compound, case, functional, remark, result
a-InGaZnO (In:Ga:Zn = 2:1:1), "Ga atom (bonded to 4 O; 2.52 Å from the defect) at an O vacancy holding one H (charge -1; as H on metal; the missing O was bonded to 3 In and 1 Zn; nearest metals In at 1.8 Å, In at 2.1 Å, Zn at 2.2 Å, In at 2.3 Å and Ga at 3.2 Å)", HSE06 on r2SCAN geometries, "such values missed their lab check; a learned potential made the glass; it may ionize in a larger cell; metals trap two of the electrons, and in HSE06 such forms are almost never as stable as charge +1", quadrupole coupling C_Q of ⁷¹Ga 17.3 MHz
amorphous oxide of In and Ga in the atomic ratio 1:2, "Ga atom (bonded to 4 O at 1.82 to 1.92 Å), no defects, quench #8", r²SCAN, such values missed their lab check; a learned potential made the glass, quadrupole coupling C_Q of ⁷¹Ga -14.8 MHz; field-gradient asymmetry η 0.48
amorphous Ga2O3, "Ga atom (bonded to 5 O at 1.87 to 2.16 Å), defect-free, quenched sample 7", HSE06 on r2SCAN geometries, such values missed their lab check; a learned potential made the glass, quadrupole coupling C_Q of ⁷¹Ga -20.9 MHz
amorphous In-Ga-Zn oxide (In:Ga:Zn = 2:3:1), "Ga atom (bonded to 5 O; 3.27 Å from the defect) at interstitial H (charge -1; as H on metal; nearest metals Ga at 1.9 Å, In at 1.9 Å, Ga at 3.0 Å, Ga at 3.2 Å and Ga at 3.3 Å)", HSE06 on r2SCAN geometries, such values missed their lab check; a learned potential made the glass; usually not the lowest form at this charge, quadrupole coupling C_Q of ⁷¹Ga 9.0 MHz
amorphous oxide of In and Ga in the atomic ratio 1:5, "Ga atom (bonded to 4 O; 3.98 Å from the defect) at an O vacancy holding one H (charge -1; as H on metal; the missing O was bonded to 1 In and 2 Ga; nearest metals Ga at 1.6 Å, In at 1.7 Å, Ga at 2.2 Å, Ga at 3.3 Å and In at 3.4 Å)", HSE06 on r2SCAN geometries, "such values missed their lab check; a learned potential made the glass; metals trap two of the electrons, and in HSE06 such forms are almost never as stable as charge +1; includes a lasting rearrangement of the glass", quadrupole coupling C_Q of ⁷¹Ga -17.0 MHz
amorphous oxide of Ga and Zn in the atomic ratio 1:2, "Ga atom (bonded to 4 O; 3.39 Å from the defect) at interstitial H (charge -1; as H on metal; nearest metals Zn at 1.7 Å, Ga at 1.8 Å, Ga at 2.7 Å, Zn at 2.8 Å and Zn at 3.0 Å)", LAK on r2SCAN geometries, such values missed their lab check; a learned potential made the glass; usually not the lowest form at this charge; includes a lasting rearrangement of the glass, quadrupole coupling C_Q of ⁷¹Ga -12.9 MHz
amorphous oxide of Ga and Zn in the atomic ratio 5:1, "Ga atom (neighbours O at 1.88, 1.90, 1.94 and 1.97 Å; H at 1.74 Å; nearest metal Ga at 2.93 Å; 1.74 Å from the defect) at an O vacancy holding two H (charge 0; as two H on metals; the missing O was bonded to 3 Ga; nearest metals Ga at 1.7 Å, Ga at 1.9 Å, Ga at 2.1 Å, Zn at 2.9 Å and Ga at 3.0 Å)", LAK on r2SCAN geometries, such values missed their lab check; a learned potential made the glass, quadrupole coupling C_Q of ⁷¹Ga 22.1 MHz; field-gradient asymmetry η 0.39
a-InGaZnO (In:Ga:Zn = 2:1:3), "Ga atom (bonded to 4 O at 1.82 to 1.90 Å), no defects, quench #6", r²SCAN, such values missed their lab check; a learned potential made the glass, quadrupole coupling C_Q of ⁷¹Ga 20.3 MHz; field-gradient asymmetry η 0.13
a-InGaZnO (In:Ga:Zn = 1:4:1), "Ga atom (bonded to 5 O; to 4 O without the defect; 3.77 Å from the defect) at interstitial H (charge -1; as H on metal; nearest metals Ga at 1.6 Å, Ga at 1.8 Å, Zn at 2.8 Å, Ga at 3.1 Å and In at 3.2 Å)", HSE06 on r2SCAN geometries, such values missed their lab check; a learned potential made the glass; usually not the lowest form at this charge, quadrupole coupling C_Q of ⁷¹Ga -11.7 MHz
amorphous In-Ga-Zn oxide (In:Ga:Zn = 4:1:1), "Ga atom (with a share of the trapped electrons; neighbours O at 1.88, 1.88 and 1.90 Å; nearest metal In at 2.68 Å; 1.61 Å from the defect) at an O vacancy holding one H (charge -1; as H on metal; the missing O was bonded to 1 In and 2 Ga; nearest metals Ga at 1.6 Å, In at 1.7 Å, Ga at 2.1 Å, In at 3.5 Å and In at 3.6 Å)", HSE06 on r2SCAN geometries, "such values missed their lab check; a learned potential made the glass; it may ionize in a larger cell; metals trap two of the electrons, and in HSE06 such forms are almost never as stable as charge +1; the sign means little, as η is near 1", quadrupole coupling C_Q of ⁷¹Ga 11.4 MHz; field-gradient asymmetry η 0.82
a-InGaZnO (In:Ga:Zn = 1:3:2), "Ga atom (bonded to 4 O at 1.82 to 1.86 Å) (the 2nd highest in coupling of 3 such), no defects, quench #8", HSE06 on r2SCAN geometries, "such values missed their lab check; a learned potential made the glass; the sign means little, as η is near 1", quadrupole coupling C_Q of ⁷¹Ga 13.9 MHz
amorphous oxide of In and Ga in the atomic ratio 1:1, "Ga atom (bonded to 4 O at 1.83 to 1.95 Å), no defects, quench #5", HSE06 on r2SCAN geometries, such values missed their lab check; a learned potential made the glass, quadrupole coupling C_Q of ⁷¹Ga -27.2 MHz
amorphous oxide of In and Ga in the atomic ratio 3:1, "Ga atom (neighbours O at 1.85, 1.87, 1.90, 2.00 and 2.03 Å; nearest metal Ga at 2.92 Å; 2.24 Å from the defect) at an O vacancy (charge +2; the missing O was bonded to 3 In and 1 Ga; nearest metals In at 2.2 Å, Ga at 2.2 Å, In at 2.3 Å, In at 2.5 Å and In at 3.3 Å)", r²SCAN, such values missed their lab check; a learned potential made the glass; the structure isn't a minimum in HSE06, quadrupole coupling C_Q of ⁷¹Ga -16.6 MHz; field-gradient asymmetry η 0.49
a-InGaZnO (In:Ga:Zn = 3:2:1), "Ga atom (bonded to 4 O; 2.49 Å from the defect) at an O vacancy holding two H (charge +2; as one H on metal and a hydroxyl; the missing O was bonded to 3 In and 1 Ga; nearest metals In at 2.1 Å, In at 2.2 Å, Ga at 2.4 Å, In at 2.4 Å and Ga at 3.7 Å)", LAK on r2SCAN geometries, such values missed their lab check; a learned potential made the glass, quadrupole coupling C_Q of ⁷¹Ga 21.1 MHz
a-InGaZnO (In:Ga:Zn = 1:1:2), "Ga atom (bonded to 4 O; 3.04 Å from the defect) at interstitial H (charge -1; as a hydroxyl; nearest metals Zn at 2.4 Å, Zn at 2.5 Å, Zn at 2.5 Å, Ga at 2.5 Å and Zn at 2.9 Å)", r²SCAN, "such values missed their lab check; a learned potential made the glass; it may ionize in a larger cell; metals trap two of the electrons, and in HSE06 such forms are almost never as stable as charge +1", quadrupole coupling C_Q of ⁷¹Ga 9.9 MHz; field-gradient asymmetry η 0.63
a-InGaZnO (In:Ga:Zn = 3:1:1), "Ga atom (bonded to 4 O; to 5 O without the defect; 2.09 Å from the defect) at an O vacancy (charge +2; the missing O was bonded to 1 In and 2 Ga; nearest metals Ga at 2.1 Å, Ga at 2.2 Å, In at 2.8 Å, In at 3.4 Å and In at 3.5 Å)", r²SCAN, such values missed their lab check; a learned potential made the glass, quadrupole coupling C_Q of ⁷¹Ga -22.4 MHz; field-gradient asymmetry η 0.72
amorphous In-Ga-Zn oxide (In:Ga:Zn = 1:2:1), "Ga atom (neighbours O at 1.81, 1.83 and 1.86 Å; H at 1.61 Å; nearest metal Ga at 2.82 Å; 1.61 Å from the defect) at an O vacancy holding two H (charge 0; as two H on metals; the missing O was bonded to 2 Ga and 1 Zn; nearest metals Zn at 1.7 Å, Ga at 1.9 Å, Ga at 2.1 Å, Ga at 3.1 Å and Zn at 3.3 Å)", LAK on r2SCAN geometries, such values missed their lab check; a learned potential made the glass, quadrupole coupling C_Q of ⁷¹Ga -9.7 MHz; field-gradient asymmetry η 0.26
amorphous oxide of Ga and Zn in the atomic ratio 2:1, "Ga atom (bonded to 4 O; 3.38 Å from the defect) at an O vacancy (charge 0; the missing O was bonded to 2 Ga and 1 Zn; nearest metals Zn at 1.5 Å, Ga at 1.6 Å, Ga at 1.8 Å, Ga at 3.1 Å and Ga at 3.3 Å)", HSE06 on r2SCAN geometries, such values missed their lab check; a learned potential made the glass, quadrupole coupling C_Q of ⁷¹Ga 13.4 MHz
amorphous oxide of Ga and Zn in the atomic ratio 1:5, "Ga atom (bonded to 4 O; 3.23 Å from the defect) at interstitial H (charge +1; as a hydroxyl; nearest metals Zn at 2.4 Å, Ga at 2.5 Å, Zn at 2.6 Å, Zn at 2.6 Å and Zn at 2.8 Å)", HSE06 on r2SCAN geometries, such values missed their lab check; a learned potential made the glass; includes a lasting rearrangement of the glass, quadrupole coupling C_Q of ⁷¹Ga -5.0 MHz
a-InGaZnO (In:Ga:Zn = 5:1:6), "Ga atom (bonded to 5 O; to 4 O without the defect; 2.43 Å from the defect) at interstitial H (charge +1; as a hydroxyl; nearest metals Ga at 2.4 Å, In at 2.6 Å, Zn at 2.9 Å, In at 3.1 Å and In at 3.2 Å)", r²SCAN, such values missed their lab check; a learned potential made the glass, quadrupole coupling C_Q of ⁷¹Ga -20.1 MHz; field-gradient asymmetry η 0.56
amorphous oxide of In and Ga in the atomic ratio 2:1, "Ga atom (bonded to 5 O; 3.14 Å from the defect) at interstitial H (charge -1; as H on metal; nearest metals Ga at 1.7 Å, In at 2.2 Å, In at 2.8 Å, Ga at 2.9 Å and Ga at 3.1 Å)", r²SCAN, "such values missed their lab check; a learned potential made the glass; the structure isn't a minimum in HSE06; usually not the lowest form at this charge; the sign means little, as η is near 1", quadrupole coupling C_Q of ⁷¹Ga -10.2 MHz; field-gradient asymmetry η 0.95
a-InGaZnO (In:Ga:Zn = 10:1:1), "Ga atom (bonded to 4 O at 1.82 to 1.89 Å), no defects, quench #5", HSE06 on r2SCAN geometries, such values missed their lab check; a learned potential made the glass, quadrupole coupling C_Q of ⁷¹Ga -19.1 MHz